DFT results

Li2Si3O7 in No. 57 | HSE06 hybrid DFT | calculated direct gap E_g^dir 7.25 eV | calculated SOC-corrected band gap 7.19 eV
Ba2AuSn intermetallic in No. 11 | r2SCAN meta-GGA | nearest-neighbour bond length d(Au–Sn) 2.92 Å | nearest-neighbour bond length d(Ba–Au) 3.43 Å
lanthanum nickel silicide La2NiSi3 in No. 69 | r2SCAN meta-GGA | resistivity × MFP, worst axis 24.8 ×10⁻¹⁶ Ω m²
Y3ZnS2 in Immm | r2SCAN meta-GGA | colour parameter L* 73 | a* coordinate in CIELAB color space -2 | color parameter b* 6 | chroma in the CIE L*a*b* colour space 7
TiV5 intermetallic in No. 12 | r2SCAN meta-GGA | mean atoms-in-molecules (AIM) charge on Ti 0.83 e | mean atoms-in-molecules (AIM) charge on V -0.17 e
strontium titanium vanadium oxide SrTiVO5 in No. 15 | r2SCAN+U | principal component of the electric field gradient at the strontium site 10.3 ×10²¹ V/m² | quadrupole asymmetry parameter for strontium 0.06 | magnitude of e²qQ/h at the Sr site 76.0 MHz | frequency of the uppermost Sr NQR line 12.7 MHz | principal component of the electric field gradient at the titanium site -8.41 ×10²¹ V/m² | quadrupole asymmetry parameter for titanium 0.24
B2 ScAl | r2SCAN meta-GGA | nearest-neighbour bond length d(Sc–Al) 2.92 Å
BaCu2(AsO4)2 in No. 14 | r2SCAN meta-GGA | bulk elastic modulus 59 GPa